First-principles data

Formula & Space group & Functional & Remark & Magnetic moment [μB per atom] \\
\hline
Cr4AlB5 & Amm2 & r2SCAN & - & 0.00 \\
GaVO3 & P63/mmc & r2SCAN+U & the magnetic order is undecided & 0.40 \\
TlAgZn2Se4 & I-42m & r2SCANh & - & 0.00 \\
W8Se11S14 & P-3 & r2SCAN+rVV10 & - & 0.00 \\
Nb8FeSi3 & P422 & r2SCAN & - & 0.00 \\
Sc3BO6 & Pnma & r2SCANh & - & 0.00 \\
MgRhSi & Pnma & r2SCAN & - & 0.00 \\
Eu4Hf13N21 & C2/m & r2SCAN & the magnetic order is undecided & 0.02 \\
PbCu4Au3O12 & Im-3 & r2SCAN & - & 0.00 \\
Be2PoTe & P3m1 & r2SCAN+rVV10 & - & 0.00 \\
Sc3IrV4O16 & C2/m & r2SCAN+U & - & 0.00 \\
PtTe & P-3m1 & r2SCAN+D4 & - & 0.00 \\
NaCuTa2S4 & R3m & HSEsol & - & 0.00 \\
CeSnGe & Cmcm & PBEsol & the magnetic order is undecided & 0.09 \\
Mg9HgAl4Se16 & P-3m1 & r2SCAN & - & 0.00 \\
zinc-blende lanthanum mononitride & - & r2SCAN & - & 0.00 \\
ZrMnGe & P4/nmm & r2SCAN & - & 1.18 \\
YAl7N8 & Cm & r2SCAN & - & 0.00 \\
gadolinium diboride & P6/mmm & r2SCAN & - & 2.47 \\
CuGeAsSe & R3m & r2SCAN & - & 0.00 \\
Zr9C6As4 & R-3m & r2SCAN & - & 0.00 \\
W4Pd2C3 & P63/mmc & r2SCAN & - & 0.00 \\
NiAu2Tl3In3 & P-62m & PBEsol & - & 0.00 \\
TiOs3Al2 & P-3m1 & r2SCAN & - & 0.00 \\